Simulation summary

compound & symmetry & theory & result \\
\hline
ScCo3C & Pm-3m & r2SCAN meta-GGA & ratio of the second-largest to the largest principal plasma energy 1; total solar absorptance of a smooth, flat surface 53 %; visible light transmittance of a film 200 nm thick 0.00 %; −Re(ε)/Im(ε) at a wavelength of 555 nm 0.00; 555 nm reflectivity 49 %; variation of reflectance R with polarisation at 555 nm 0 points \\
ThTc$_{2}$Si$_{2}$ & #139 & r2SCAN meta-GGA & ratio of the second-largest to the largest principal plasma energy 0.80; total solar absorptance of a smooth, flat surface 47 %; visible light transmittance of a film 200 nm thick 0.00 %; −Re(ε)/Im(ε) at a wavelength of 555 nm 0.00; 555 nm reflectivity 38 %; variation of reflectance R with polarisation at 555 nm 7 points \\
Hf$_{3}$C$_{2}$N & #71 & r2SCAN meta-GGA & ratio of the second-largest to the largest principal plasma energy 0.96; total solar absorptance of a smooth, flat surface 50 %; visible light transmittance of a film 200 nm thick 0.00 %; −Re(ε)/Im(ε) at a wavelength of 555 nm 0.00; 555 nm reflectivity 25 %; variation of reflectance R with polarisation at 555 nm 3 points \\
Ba$_{12}$In$_{3}$O$_{4}$ & #204 & r2SCAN+rVV10 & ratio of the second-largest to the largest principal plasma energy 1; total solar absorptance of a smooth, flat surface 58 %; visible light transmittance of a film 10 nm thick 45 %; −Re(ε)/Im(ε) at a wavelength of 633 nm 0.00; 633 nm reflectivity 37 %; variation of reflectance R with polarisation at 633 nm 0 points \\